Relaxed structures from a DFT study of B on Ga's site next to interstitial H in GaAs (F-43m)

They can include metastable forms, forms that only their symmetry keeps from distorting, and reference structures, such as a clean host or a free molecule. Many lattices were held, and may come from another functional. Learned potentials proposed many of the starting structures, and made any amorphous part.

A supercell with the defect (32 As, 1 B, 31 Ga and 1 H atoms, charge +1), relaxed in r2SCAN:
65
Lattice="0 0 -11.3358 11.3362 0 0 0 -11.3362 0" pbc="T T T"
Ga 2.832 -2.827 -11.334
Ga 8.512 -2.83 -11.319
Ga 11.332 -0.004 -11.322
As 7.128 -9.936 -9.961
As 4.198 -7.021 -9.983
As 1.452 -9.932 -9.883
As 9.939 -7.084 -9.919
As 1.406 -4.238 -9.918
As 7.085 -4.221 -9.89
As 4.272 -1.427 -9.918
As 9.878 -1.395 -9.875
Ga 5.932 -8.194 -8.81
Ga 0.014 -8.504 -8.499
Ga 2.812 -5.642 -8.483
Ga 8.543 -5.631 -8.514
Ga 11.315 -2.829 -8.5
Ga 2.845 -0.079 -8.474
Ga 8.445 -11.322 -8.406
Ga 5.669 -2.786 -8.439
H 5.221 -9.448 -7.552
As 9.939 -9.926 -7.078
As 1.452 -7.121 -7.071
As 7.128 -7.042 -7.069
As 4.25 -4.248 -7.084
As 9.906 -4.221 -7.066
As 1.399 -1.443 -7.067
As 6.928 -1.282 -6.901
As 4.268 -10.304 -6.699
Ga 8.445 -8.597 -5.682
Ga 11.333 -5.681 -5.662
Ga 5.655 -5.65 -5.666
Ga 2.879 -2.802 -5.664
Ga 11.328 -0.016 -5.651
Ga 2.845 -8.53 -5.589
Ga 8.46 -2.798 -5.645
B 5.69 -0.103 -5.564
As 6.928 -10.103 -4.385
As 9.878 -7.129 -4.272
As 1.438 -4.239 -4.254
As 4.397 -1.318 -4.349
As 1.399 -9.937 -4.224
As 4.273 -7.086 -4.241
As 7.09 -4.266 -4.241
As 9.922 -1.433 -4.234
Ga 5.67 -8.566 -2.881
Ga 5.691 -2.811 -2.857
Ga 2.879 -0.004 -2.865
Ga 8.46 -0.023 -2.869
Ga 11.314 -8.503 -2.838
Ga 2.832 -5.671 -2.841
Ga 8.512 -5.685 -2.836
Ga 0.012 -2.844 -2.823
As 4.238 -4.213 -1.455
As 4.25 -9.92 -1.42
As 9.905 -9.938 -1.447
As 1.406 -7.086 -1.429
As 7.085 -7.114 -1.446
As 9.918 -4.254 -1.414
As 1.438 -1.413 -1.428
As 7.09 -1.427 -1.402
Ga 5.687 -5.613 -0.054
Ga 2.813 -8.521 -0.025
Ga 8.543 -8.489 -0.035
Ga 0.006 -5.661 -0.006
Ga 5.655 -0.002 -0.018

A supercell with the defect (32 As, 1 B, 31 Ga and 1 H atoms, charge +1), relaxed in HSE06:
65
Lattice="0 0 -11.3358 11.3362 0 0 0 -11.3362 0" pbc="T T T"
Ga 8.51 -2.833 -11.319
Ga 11.333 -0.005 -11.324
As 7.131 -9.937 -9.961
As 4.194 -7.019 -9.985
As 1.451 -9.934 -9.881
As 9.937 -7.085 -9.919
As 1.406 -4.239 -9.919
As 7.082 -4.222 -9.887
As 4.272 -1.427 -9.919
As 9.876 -1.395 -9.875
Ga 5.941 -8.182 -8.822
Ga 0.012 -8.505 -8.498
Ga 2.811 -5.642 -8.48
Ga 8.545 -5.63 -8.511
Ga 11.316 -2.829 -8.501
Ga 2.847 -0.08 -8.472
Ga 8.443 -11.326 -8.402
Ga 5.668 -2.785 -8.437
H 5.241 -9.462 -7.538
As 9.937 -9.926 -7.077
As 1.451 -7.123 -7.07
As 7.131 -7.042 -7.067
As 4.25 -4.248 -7.083
As 9.906 -4.217 -7.065
As 1.4 -1.442 -7.067
As 6.919 -1.277 -6.896
As 4.275 -10.307 -6.696
Ga 8.443 -8.601 -5.678
Ga 5.656 -5.651 -5.666
Ga 11.333 -5.679 -5.662
Ga 2.882 -2.799 -5.663
Ga 11.329 -0.016 -5.651
Ga 2.847 -8.532 -5.587
Ga 8.456 -2.795 -5.647
B 5.686 -0.103 -5.564
As 6.919 -10.107 -4.391
As 4.402 -1.314 -4.354
As 9.876 -7.128 -4.273
As 1.438 -4.237 -4.255
As 1.4 -9.937 -4.225
As 4.272 -7.085 -4.241
As 7.09 -4.265 -4.243
As 9.92 -1.432 -4.236
Ga 5.668 -8.566 -2.882
Ga 5.692 -2.808 -2.859
Ga 2.882 -0.005 -2.868
Ga 8.456 -0.021 -2.873
Ga 11.315 -8.502 -2.838
Ga 2.832 -5.668 -2.838
Ga 8.51 -5.685 -2.835
Ga 0.01 -2.843 -2.824
As 9.906 -9.939 -1.451
As 4.241 -4.21 -1.457
As 4.25 -9.92 -1.42
As 1.406 -7.085 -1.429
As 7.083 -7.116 -1.446
As 9.917 -4.254 -1.414
As 1.439 -1.413 -1.43
As 7.09 -1.425 -1.402
Ga 5.685 -5.614 -0.054
Ga 2.81 -8.524 -0.025
Ga 8.545 -8.493 -0.037
Ga 0.004 -5.663 -0.005
Ga 2.832 -2.829 0.001
Ga 5.656 -0.001 -0.016

A supercell with the defect (32 As, 1 B, 31 Ga and 1 H atoms, charge +1), relaxed in PBEsol:
65
Lattice="0 0 -11.3358 11.3362 0 0 0 -11.3362 0" pbc="T T T"
Ga 2.831 -2.826 -11.334
Ga 8.51 -2.833 -11.318
Ga 11.333 -0.004 -11.324
As 7.132 -9.938 -9.961
As 4.188 -7.016 -9.988
As 1.453 -9.935 -9.881
As 9.938 -7.085 -9.919
As 1.404 -4.237 -9.92
As 7.082 -4.221 -9.886
As 4.273 -1.427 -9.92
As 9.875 -1.394 -9.876
Ga 5.931 -8.186 -8.818
Ga 0.015 -8.503 -8.5
Ga 2.809 -5.64 -8.481
Ga 8.543 -5.633 -8.512
Ga 11.314 -2.829 -8.502
Ga 2.851 -0.08 -8.47
Ga 8.444 -11.324 -8.401
Ga 5.669 -2.784 -8.436
H 5.243 -9.451 -7.548
As 9.941 -9.926 -7.078
As 1.452 -7.122 -7.069
As 7.131 -7.043 -7.067
As 4.25 -4.248 -7.084
As 9.905 -4.218 -7.067
As 1.398 -1.443 -7.068
As 6.923 -1.278 -6.896
As 4.272 -10.317 -6.686
Ga 8.444 -8.602 -5.68
Ga 5.657 -5.651 -5.667
Ga 11.333 -5.679 -5.663
Ga 2.883 -2.798 -5.664
Ga 11.329 -0.017 -5.65
Ga 2.85 -8.534 -5.587
Ga 8.458 -2.797 -5.647
B 5.697 -0.106 -5.56
As 6.922 -10.107 -4.389
As 4.402 -1.314 -4.354
As 9.875 -7.128 -4.273
As 1.438 -4.235 -4.256
As 1.398 -9.936 -4.224
As 4.273 -7.084 -4.241
As 7.09 -4.266 -4.241
As 9.921 -1.433 -4.235
Ga 5.668 -8.567 -2.883
Ga 5.69 -2.811 -2.857
Ga 2.883 -0.003 -2.869
Ga 8.458 -0.021 -2.871
Ga 11.313 -8.501 -2.838
Ga 2.831 -5.669 -2.841
Ga 8.51 -5.686 -2.834
Ga 0.011 -2.843 -2.824
As 4.235 -4.211 -1.457
As 4.25 -9.92 -1.42
As 9.904 -9.938 -1.45
As 1.404 -7.084 -1.431
As 7.082 -7.117 -1.446
As 9.917 -4.254 -1.414
As 1.439 -1.411 -1.432
As 7.09 -1.427 -1.403
Ga 5.686 -5.614 -0.053
Ga 2.809 -8.522 -0.027
Ga 8.543 -8.491 -0.035
Ga 0.004 -5.662 -0.005
Ga 5.658 0 -0.017

A supercell with the defect (32 As, 1 B, 31 Ga and 1 H atoms, charge +1), relaxed in RPBE:
65
Lattice="0 0 -11.3358 11.3362 0 0 0 -11.3362 0" pbc="T T T"
Ga 2.831 -2.826 -11.334
Ga 8.509 -2.836 -11.316
Ga 11.331 -0.004 -11.322
As 7.13 -9.943 -9.957
As 4.181 -7.018 -9.987
As 1.453 -9.936 -9.88
As 9.936 -7.085 -9.919
As 1.403 -4.237 -9.92
As 7.08 -4.224 -9.884
As 4.276 -1.429 -9.92
As 9.871 -1.392 -9.874
Ga 5.928 -8.186 -8.818
Ga 0.015 -8.501 -8.501
Ga 2.806 -5.638 -8.479
Ga 8.542 -5.634 -8.508
Ga 11.314 -2.825 -8.504
Ga 2.856 -0.073 -8.473
Ga 8.441 -11.327 -8.395
Ga 5.673 -2.783 -8.434
H 5.251 -9.451 -7.548
As 9.944 -9.926 -7.078
As 1.453 -7.123 -7.068
As 7.129 -7.046 -7.061
As 4.25 -4.247 -7.084
As 9.906 -4.217 -7.065
As 1.401 -1.44 -7.07
As 6.92 -1.276 -6.891
As 4.28 -10.31 -6.694
Ga 8.441 -8.608 -5.677
Ga 11.331 -5.68 -5.663
Ga 5.656 -5.65 -5.667
Ga 2.883 -2.796 -5.663
Ga 11.331 -0.017 -5.651
Ga 2.855 -8.53 -5.593
Ga 8.458 -2.796 -5.648
B 5.694 -0.103 -5.563
As 6.919 -10.112 -4.392
As 4.405 -1.311 -4.356
As 9.871 -7.129 -4.276
As 1.439 -4.236 -4.258
As 1.401 -9.934 -4.227
As 4.275 -7.084 -4.239
As 7.092 -4.267 -4.241
As 9.922 -1.433 -4.234
Ga 5.673 -8.569 -2.884
Ga 5.691 -2.809 -2.859
Ga 2.883 -0.004 -2.872
Ga 8.457 -0.019 -2.872
Ga 11.313 -8.499 -2.843
Ga 2.83 -5.669 -2.841
Ga 8.509 -5.687 -2.832
Ga 0.013 -2.843 -2.823
As 9.906 -9.939 -1.452
As 4.236 -4.209 -1.458
As 4.251 -9.92 -1.421
As 1.402 -7.084 -1.432
As 7.08 -7.119 -1.443
As 9.917 -4.254 -1.414
As 1.439 -1.408 -1.431
As 7.092 -1.427 -1.401
Ga 5.682 -5.615 -0.052
Ga 2.805 -8.525 -0.03
Ga 8.542 -8.496 -0.033
Ga 0.003 -5.663 -0.005
Ga 5.656 -0.001 -0.018
